First-principles data

bulk Ge (Fd-3m) containing N_Ge defects at a site fraction of 1.56% (6.8×10²⁰ cm⁻³) (neutral dopants on a regular lattice, r2SCAN cell of the dopant-free crystal) was studied in r2SCAN meta-GGA (remark: not checked against measurements), where its calculated lattice-strain component of ΔE_g upon doping equals 0.049 eV.
bulk Ge (Fd-3m) containing Ga_Ge defects at a site fraction of 1.85% (8.1×10²⁰ cm⁻³) (neutral dopants on a regular lattice, r2SCAN cell of the dopant-free crystal) was studied in r2SCAN meta-GGA (remark: not checked against measurements), where its calculated lattice-strain component of ΔE_g upon doping equals 0.000 eV.
Within r2SCAN meta-GGA, bulk Si (Fd-3m) containing As_Si defects at a site fraction of 0.463% (2.3×10²⁰ cm⁻³) (neutral dopants on a regular lattice, r2SCAN cell of the dopant-free crystal) (remark: not checked against measurements) is found to have a calculated lattice-strain component of ΔE_g upon doping of 0.000 eV.
Within r2SCAN meta-GGA, Si (Fd-3m) substitutionally doped with 1.5×10²¹ cm⁻³ Ga (3.12 at.%) (neutral dopants on a regular lattice, r2SCAN cell of the dopant-free crystal) (remark: not checked against measurements) is found to have a calculated lattice-strain component of ΔE_g upon doping of 0.007 eV.
Within r2SCAN meta-GGA, heavily doped GaAs (F-43m) with 1.56% substitution of As by Ge ([Ge] = 3.4×10²⁰ cm⁻³) (neutral dopants on a regular lattice, r2SCAN cell of the dopant-free crystal) (remark: not checked against measurements) is found to have a calculated lattice-strain component of ΔE_g upon doping of -0.002 eV.
Within r2SCAN meta-GGA, Si (Fd-3m) with In on 1.56% of the Si sites (7.7×10²⁰ cm⁻³) (periodic array of neutral dopants, at the undoped r2SCAN lattice) (remark: not checked against measurements) is found to have a calculated lattice-strain component of ΔE_g upon doping of 0.016 eV.
Within r2SCAN meta-GGA, heavily doped GaAs (F-43m) with 3.12% substitution of As by Se ([Se] = 6.9×10²⁰ cm⁻³) (neutral dopants on a regular lattice, r2SCAN cell of the dopant-free crystal) (remark: not checked against measurements; rough, as the carriers share unlike valleys) is found to have a calculated lattice-strain component of ΔE_g upon doping of -0.060 eV.